DFT results

crystal	space group	case	method	remark	result
Li₃O₄U	I4/mmm	-	DFT (PBEsol)	-	largest local magnetic moment (spin contribution) 0.782 μB
FeMnSi	Cm	-	DFT (r2SCAN)	-	largest local magnetic moment (spin contribution) 2.470 μB
BrMnS₂Sb	C2/m	-	WC	-	largest local magnetic moment (spin contribution) 4.284 μB
CoCuPt₄Ru₂	C222	-	DFT (PBEsol)	doubtful	largest local magnetic moment (spin contribution) 1.467 μB
CuF₈Fe₂Sr	Cmmm	-	DFT (PBEsol)	-	largest local magnetic moment (spin contribution) 3.842 μB
rutile vanadium dioxide	-	UUDD spin arrangement	MS-PBEl	-	largest local magnetic moment (spin contribution) 0.968 μB; energy with respect to the calculation started from parallel spins 90.97 meV per V atom
F₅NiRb₂	P4/mmm	antiferromagnetic order between adjacent (001) planes	DFT (PBEsol)	-	largest local magnetic moment (spin contribution) 0.539 μB; energy with respect to the ferromagnetically initialized state -66.80 meV per Ni atom
Cu₄O₉P₂	Pnma	cell parameters taken from Ni₄P₂O₉	hybrid DFT (HSE06)	-	largest local magnetic moment (spin contribution) 0.783 μB
MoSe₆V₂	P6̄m2	under uniaxial strain of -1% in the [112̄0] direction	r2SCAN+rVV10	-	largest local magnetic moment (spin contribution) 1.119 μB; elastic strain energy 0.976 meV per atom; σ (uniaxial, tension positive) -1.429 GPa
LiOsF6	R-3	-	WC	-	largest local magnetic moment (spin contribution) 1.960 μB
Mg₃O₈V₂Zn	R3̄m	-	PBEsol+SOC	-	largest local magnetic moment (spin contribution) 0.967 μB; highest atom-resolved orbital moment m_L in absolute value 0.023 μB
C₁₂H₂₄MnN₆O₂S₄	P2₁/c	-	MVS	-	largest local magnetic moment (spin contribution) 4.542 μB
Br₄MnRb₂	I4/mmm	-	hybrid DFT (HSE06)	not the ground state	largest local magnetic moment (spin contribution) 4.561 μB
Li₂MoNaO₄	I4̄2m	-	DFT (r2SCAN)	-	largest local magnetic moment (spin contribution) 0.737 μB; median of the optical transition energies 7.403 eV
MnPtSSe₃	Pm	parallel spin alignment	rev-vdW-DF2	-	largest local magnetic moment (spin contribution) 2.776 μB
BiF₉Fe₂	P321	cell parameters taken from BiCo₂F₉	DFT (PBEsol)	-	largest local magnetic moment (spin contribution) 4.173 μB
CsSe₂Ti	C2/c	(100) plane strained biaxially by -2%	MGGAC	-	largest local magnetic moment (spin contribution) 0.908 μB
Ag₂Br₆Ru	R3̄	-	optPBE-vdW	-	largest local magnetic moment (spin contribution) 1.108 μB
Ba3Gd2Se6	I4/mmm	on the lattice of Ba3Lu2Se6	hybrid DFT (HSE06)	-	largest local magnetic moment (spin contribution) 6.870 μB
AsCrS₄	-	nanosheet, cell parameters taken from CrPS₄	rev-vdW-DF2	-	largest local magnetic moment (spin contribution) 2.690 μB
CrFeIr₂	Pmmm	+3% biaxial strain in (001), no Poisson relaxation	hybrid DFT (HSE06)	doubtful: the run may have ended in a false, metastable or unconverged electronic or spin state	largest local magnetic moment (spin contribution) 3.519 μB
GePrTi	P4/nmm	(100) plane strained biaxially by +0.8%	DFT (r2SCAN)	-	largest local magnetic moment (spin contribution) 2.151 μB
F₆InNiTl	P312	cell parameters taken from TlNiGaF₆	DD-RSH-CAM	-	largest local magnetic moment (spin contribution) 1.854 μB
Cs2CrF4	I4/mmm	-	OFR2	not the ground state	largest local magnetic moment (spin contribution) 3.675 μB